Calculated properties

r²SCAN run on Ga3AlN2Sb2 (P3m1) finished: lowest Γ-point phonon frequency excluding acoustic modes (imaginary reported as negative) = -30.12 cm-1
PET-OMat-S (machine-learned potential) run on Sn3SeTe2 (#71) finished: average volume per atom = 31.1 Å3/atom
PBEsol run on MoNbAl2 (P4/mmm) (remark: without LO-TO splitting) finished: ω_max(Γ) = 346 cm-1
HSE06+BSE run on RbNbO3 (R3m), on the lattice of KNbO3 finished: lowest direct exciton binding energy = 0.460 eV, first bright exciton energy EX = 4.006 eV, real part of the complex refractive index at 589 nm with excitonic effects = 2.378
PET-OMAD-S (machine-learned potential) run on ordered Na0.5Rb0.5Au (#123) finished: lowest Γ-point phonon frequency excluding acoustic modes (imaginary reported as negative) = 49.22 cm-1
r2SCAN+D4 run on ordered Ba0.5Sr0.5CuSF (#99), +2.4% [110]/[001] shear strain finished: lowest Γ-point phonon frequency excluding acoustic modes (imaginary reported as negative) = 60.33 cm-1, direction-averaged optical dielectric constant = 5.022, mean long-wavelength refractive index = 2.241
r2SCAN+D3(BJ) run on InAl3P4 (P-43m), on the lattice of InAl3As4 finished: calculated minimum direct energy gap = 2.144 eV
r²SCAN run on Cs2TiBr5I (#107), biaxial ε∥ = -1%, (110) plane finished: average volume per atom = 36.6 Å3/atom
HSEsol run on BiFeO3 (Pm) (remark: not the ground state) finished: magnetization M = 1.00 μ_B/atom; vs measured: BiFeO3 (perovskite): saturation moment per atom = 0.01 μB (in a saturating field, 5 K, weak ferromagnetism of canted antiferromagnet, epitaxial film, SQUID magnetometry)
PBEsol run on BiTeS (#1) finished: calculated Eg = 0.26 eV
r²SCAN run on NiPdAg2O4 (#10), biaxial ε∥ = +2%, (001) plane finished: average volume per atom = 12.8 Å3/atom
PBEsol run on ordered In0.5Ga0.5BN2 (#160) finished: ΔHf = -0.23 eV per atom